Computed values

Compound & Symmetry & Method & Longitudinal acoustic velocity (polycrystalline average) [km/s] & Polycrystalline shear wave velocity [km/s] & θD from the mean sound velocity [K] & experimental value \\
\hline
CaYIr & F-43m & GGA-PBEsol & 3.746 & 1.724 & 196.9 & - \\
InGa2Al2BAs6 & #8 & PET-OMAD-S (machine-learned potential) & 4.840 & 2.636 & 312.6 & - \\
Ta2MoWIr6Co6 & #44 & GGA-PBEsol & 5.658 & 3.120 & 439.3 & - \\
In3AlGaPAs4 & #5 & MACE-MPA-0 (machine-learned potential) & 4.437 & 2.317 & 258.7 & - \\
Ca3Y3As2PS3 & #8 & HISS & 5.894 & 3.560 & 406.8 & - \\
Ga4AlBAs4Sb2 & #8 & SevenNet-0+D3(BJ) (machine-learned potential) & 4.318 & 2.098 & 248.6 & - \\
antiperovskite Ba3SnO & Pm-3m & DFT-LDA & 3.750 & 2.206 & 233.0 & - \\
intermetallic Ti8Al3Ga3 & #12 & GGA-PBEsol & 7.130 & 4.429 & 582.7 & - \\
rock-salt SrPo & - & PET-MAD-S 1.6 (machine-learned potential) & 3.113 & 1.800 & 174.5 & - \\
manganese rhodium cobalt silicide (MnRhCoSi) & #216 & MACE-MPA-0 (machine-learned potential) & 6.034 & 2.903 & 419.9 & - \\
BeCd4SeS4 & #1 & GGA-PBEsol & 4.415 & 2.145 & 253.2 & - \\
francium yttrium lutetium sulfide (Fr3YLu2S6) & #12 & HISS & 3.733 & 2.168 & 233.6 & - \\
zinc-blende ScN & - & PET-OMat-S (machine-learned potential) & 7.819 & 3.831 & 523.3 & ScN (Fm-3m): Debye temperature 721 K \\
intermetallic Co2Ni8Zn & #12 & GGA-PBEsol & 6.202 & 3.342 & 506.1 & - \\
niobium palladium platinum germanide (Nb4Pd3PtGe4) & #6 & GGA-PBEsol & 5.327 & 2.595 & 347.4 & - \\
intermetallic Zr6FeCo5 & #65 & GGA-PBEsol & 5.097 & 2.400 & 322.3 & - \\